DFT results

Calculations on In₂S₂Te [Immm] with optB88-vdW yield a lowest optical phonon at the zone centre (negative if imaginary) of -44.41 cm⁻¹.

Calculations on Ti₅MoN₆ [P6̄2m] with PET-OMat-S (machine-learned potential) yield a lowest optical phonon at the zone centre (negative if imaginary) of 247.9 cm⁻¹.

With DFT (PBEsol), we obtain for Rb₂NaZnF₆ [Fm3̄m] a lowest optical phonon at the zone centre (negative if imaginary) of 80.79 cm⁻¹.

Calculations on ordered In₀.₆Ga₀.₄As₀.₈Sb₀.₂ [R3m] (external pressure of 4.5 GPa) with r2SCAN meta-GGA yield a lowest optical phonon at the zone centre (negative if imaginary) of 24.14 cm⁻¹.

Calculations on Bi₂Sn₂O₇ [C2/m] with MACE-MPA-0 (machine-learned potential) yield a lowest optical phonon at the zone centre (negative if imaginary) of 40.44 cm⁻¹.

With DFT (PBEsol), we obtain for KAu₂PSe₄ [I222] (external pressure of 4.5 GPa) a lowest optical phonon at the zone centre (negative if imaginary) of -39.31 cm⁻¹.

Calculations on L10 VPt (-1% [001] uniaxial strain) with PBEsol+D3(BJ)-ATM yield a lowest optical phonon at the zone centre (negative if imaginary) of 189.5 cm⁻¹.

With SevenNet-l3i5 (machine-learned potential), we obtain for Lu₂BiTe [R3̄m] a lowest optical phonon at the zone centre (negative if imaginary) of 62.96 cm⁻¹.

Calculations on Ca₄NBiTe [Cmcm] with PET-OMAD-S (machine-learned potential) yield a lowest optical phonon at the zone centre (negative if imaginary) of 63.25 cm⁻¹.

With r2SCAN meta-GGA, we obtain for IrSbTe [Pca2₁] a lowest optical phonon at the zone centre (negative if imaginary) of 94.97 cm⁻¹, a mean lattice thermal conductivity at 300 K of 16.70 W/(m K) and a mean lattice thermal conductivity at 300 K with a single isotope of each element of 17.34 W/(m K).

Calculations on ordered LiCl₀.₅Br₀.₅ [P4̄m2] (external pressure of 2 GPa) with DFT (PBEsol) yield a lowest optical phonon at the zone centre (negative if imaginary) of 77.36 cm⁻¹, a mean electronic relative permittivity of 2.795, a long-wavelength refractive index (mean over directions) of 1.672 and a birefringence (extraordinary less ordinary index) of -0.002.

Calculations on Cs₅H₃F₂ [C2/m] with PET-MAD-S 1.6 (machine-learned potential) yield a lowest optical phonon at the zone centre (negative if imaginary) of 35.98 cm⁻¹.